First-principles data

compound; space group; case; functional; remark; result
Hf3ZrC3N; Amm2, #38; -; LDA; -; DOS within ~0.2 eV of EF 0.184 states/eV per atom
MgFePd6; P4/mmm, #123; +2% biaxial strain in the (001) plane, other dimensions held; MVS; -; "DOS within ~0.2 eV of EF 0.811 states/eV per atom; DOS spin polarization near EF -34.15 %; largest single-site spin moment (m_max) 3.513 Bohr magnetons"
Hf4FeCu3; P4/mmm, #123; -; PBEsol; -; "DOS within ~0.2 eV of EF 1.026 states/eV per atom; DOS spin polarization near EF 5.86 %; arithmetic mean of the Voigt and Reuss shear moduli 41.69 GPa; E_VRH 114.3 GPa; elastic modulus C11 187.5 GPa; elastic modulus C12 123.5 GPa"
hexagonal zirconium monoxide; -; at 15 GPa; mBEEF; -; DOS within ~0.2 eV of EF 0.025 states/eV per atom
Fe2NiZnP; P4/mmm, #123; -; LDA; not the ground state; "DOS within ~0.2 eV of EF 0.998 states/eV per atom; DOS spin polarization near EF -40.30 %; largest single-site spin moment (m_max) 1.593 Bohr magnetons"
CrFe2Rh; I-4m2; -; optB86b-vdW; doubtful; "DOS within ~0.2 eV of EF 1.075 states/eV per atom; ⟨vF⟩ 2.835 10⁵ m/s; DOS spin polarization near EF -21.42 %; largest single-site spin moment (m_max) 2.140 Bohr magnetons"
MnAu4Mg3; I4/mmm, #139; -; r2SCAN; -; "DOS within ~0.2 eV of EF 0.289 states/eV per atom; DOS spin polarization near EF -3.04 %; largest single-site spin moment (m_max) 4.195 Bohr magnetons"
Mo2TiS6; P-31m; on the lattice of Hf2TiS6; r2SCAN; -; "DOS within ~0.2 eV of EF 0.477 states/eV per atom; DOS spin polarization near EF 98.72 %; largest single-site spin moment (m_max) 1.740 Bohr magnetons"